crystal; symmetry; case; theory; result
LaZrPd2; P4/mmm; (110) surface, 4.7 Å film; HSE06; calculated band gap 0.00 eV
Hf4ZrTiN6; P3; -; r2SCAN+D3(BJ); near-Fermi-level density of states (DOS, window half-width ≈ 0.4 eV) 0.265 states/eV per atom
(100) La5SiTe4 surface; I4/m; slab thickness = 10.0 Å; r2SCAN; specific surface energy 0.80 J/m²
anti-NiAs-type NbN; -; -; LDA; near-Fermi-level density of states (DOS, window half-width ≈ 0.4 eV) 0.323 states/eV per atom
InGaAlP3; Pm; neutral In vacancy (site 1 of 2), 24-atom cell, from the pure elements; r2SCAN+SOC; E_form 4.39 eV
(110) Mn2FeAl3 surface; P4/mmm; slab thickness = 6.0 Å; HSE06; magnetic moment per atom 1.59 μB per atom
La2Pt8P; Cm; -; r2SCAN; "a-axis lattice constant 5.441 angstrom; unit-cell parameter b 17.59 angstrom; unit-cell edge length c 4.280 angstrom"
Hf3InN; Cmcm; neutral Hf vacancy (14-fold site), 30-atom cell; r2SCAN; near-Fermi-level density of states (DOS, window half-width ≈ 0.4 eV) 0.479 states/eV per atom
TaPO5; P4/nmm; neutral phosphorus vacancy (V_P), 28-atom supercell, elemental reference states; PBEsol; E_form 15.97 eV
Zn4P2SbAs5; Cm; -; HSE06; calculated band gap 0.63 eV
Ti3Mo4RuN8; Cm; -; HSE12; near-Fermi-level density of states (DOS, window half-width ≈ 0.4 eV) 0.194 states/eV per atom
Hf8C4N; R-3m; -; HSEsol; near-Fermi-level density of states (DOS, window half-width ≈ 0.4 eV) 0.277 states/eV per atom
TaSn3S8; C2/m; free-standing 2D crystal, 2L; optPBE-vdW; cleaving energy 0.31 J/m²
TaIr3; R-3m; -; PBEsol; near-Fermi-level density of states (DOS, window half-width ≈ 0.4 eV) 0.409 states/eV per atom
(010) InGa2Al2Sb5 surface; Cm; slab thickness = 6.6 Å; r2SCAN; conduction band minimum below the vacuum level 4.65 eV
Co4Pt5Ni; P4/mmm; (110) surface, 3.8 Å film; HSE06; calculated band gap 0.00 eV